First-principles data

| Compound | Space group | Case | Theory | Remark | Result |
|---|---|---|---|---|---|
| Cs<sub>2</sub>LuAgCl<sub>6</sub> | Fm-3m | neutral vacancy on the Lu sublattice, 40 atoms per supercell, pure elements as reference | PBEsol+D3 | doubtful: it includes the strain energy of another functional's geometry | formation energy 9.63 eV |
| RbUAuSe<sub>3</sub>(110) surface | Cmcm | film thickness 4.0 Å | GGA-PBEsol | - | largest on-site spin moment 1.973 Bohr magnetons |
| Hf<sub>4</sub>RhIn | P4/mmm | - | r²SCAN | - | atomic volume 20.3 Å³ per atom |
| W<sub>2</sub>TiMoTe<sub>8</sub> | Pmm2 | neutral vacancy on the W sublattice (site 1 of 2), periodic cell with 24 atoms | r²SCAN+rVV10 | - | density of states N(E) averaged over approximately E<sub>F</sub> ± 0.4 eV 0.621 states/eV per atom |
| ordered W<sub>0.5</sub>Mo<sub>0.5</sub>Pt | P4/mmm | - | r²SCAN+SOC | - | density of states N(E) averaged over approximately E<sub>F</sub> ± 0.4 eV 0.725 states/eV per atom |
| KZnP(11-20) surface | P6<sub>3</sub>/mmc | film thickness 4.0 Å | r²SCAN | - | CBM depth below vacuum 1.43 eV |
| MgPbF<sub>6</sub> | R-3 | Sn substitutional on Pb, substitution level 1/4 | TM | doubtful: it includes the strain energy of another functional's geometry | substitutional energy -3.12 eV |
| FePd<sub>2</sub>Cu(100) surface | I4/mmm | film thickness 5.8 Å | HSE | doubtful: the cells may be in different spin or electronic states, so their differences needn't come from the stated change | density of states N(E) averaged over approximately E<sub>F</sub> ± 0.2 eV 0.243 states/eV per atom; spin polarization near E<sub>F</sub> -22.29 %; largest on-site spin moment 3.600 Bohr magnetons |
| YScInN<sub>3</sub> | P4/nmm | - | GGA-PBEsol | - | stiffness matrix element C13 111.4 GPa; stiffness matrix element C33 329.1 GPa; stiffness matrix element C44 120.3 GPa; ν (Hill average) 0.230; polycrystalline P-wave velocity 7.320 km/s; S-wave velocity of the polycrystalline material 4.332 km/s |
| NiAl<sub>5</sub> | P-3m1 | - | MACE-MPA-0 (machine-learned potential) | - | formation energy -0.15 eV per atom |
| TiRu<sub>5</sub>Si<sub>4</sub>(101) surface | P4/mmm | film thickness 8.6 Å | r²SCAN+D3(BJ)-ATM | doubtful: it includes the strain energy of another functional's geometry | surface energy γ 2.97 J m-2 |
| Mg<sub>3</sub>Si<sub>2</sub>(100) surface | P4<sub>3</sub>2<sub>1</sub>2 | film thickness 10.4 Å | HSE | - | density of states N(E) averaged over approximately E<sub>F</sub> ± 0.2 eV 0.151 states/eV per atom |
| ScSe<sub>2</sub> | - | slab model of the (001) surface, ca. 10 Å thick | HSE | - | computed direct band gap 2.043 eV |
| Mg<sub>2</sub>Ta<sub>2</sub>Ir<sub>3</sub> | R-3m | Ru substitutional on Ir (11-fold site), substitution level 1/12 | PET-MAD-S 1.6 (machine-learned potential) | - | substitutional energy 0.77 eV |
| LaPdSi2 | Cmcm | - | r²SCAN | - | density of states N(E) averaged over approximately E<sub>F</sub> ± 0.4 eV 0.371 states/eV per atom |
| HfCo<sub>2</sub>B<sub>2</sub>(100) surface | I4/mmm | film thickness 5.1 Å | HSE | - | work function 4.67 eV |
| MnAuAg | I4mm | - | GGA-PBEsol | - | atomic volume 16.0 Å³ per atom |
| La<sub>3</sub>Au<sub>8</sub>In<sub>3</sub> | P-1 | neutral Au-on-La antisite defect (17-fold site), periodic cell with 28 atoms | HSE | - | density of states N(E) averaged over approximately E<sub>F</sub> ± 0.4 eV 0.393 states/eV per atom |
| Ga<sub>5</sub>N<sub>3</sub>P<sub>2</sub> | R3m | - | r²SCAN | - | density of states N(E) averaged over approximately E<sub>F</sub> ± 0.4 eV 0.043 states/eV per atom |
| Zr<sub>2</sub>VSi<sub>2</sub> | P4/mbm | - | MACE-MPA-0 (machine-learned potential) | - | incompressibility 143 GPa |
| A15 Cr3Pt | Pm-3n | - | LDA | - | computed energy gap 0.00 eV |
| Mo | - | (001) film, about 8 Å thick, with Fe for the outermost Mo | HSE12s | - | computed energy gap 0.00 eV |
| SrCO<sub>3</sub> | Ama2 | Si substitutional on C, substitution level 1/6 | r²SCAN | - | unit-cell edge length a 9.082 Å; lattice parameter b 6.712 Å; c-axis length 4.603 Å; average distance from the impurity site to the 3 nearest atoms 1.598 Å; relative variation of the volume per atom -0.174 % |
| SnPt<sub>3</sub>SSe<sub>7</sub> | P3m1 | - | GFN1-xTB (tight binding) | - | density of states N(E) averaged over approximately E<sub>F</sub> ± 0.4 eV 0.437 states/eV per atom |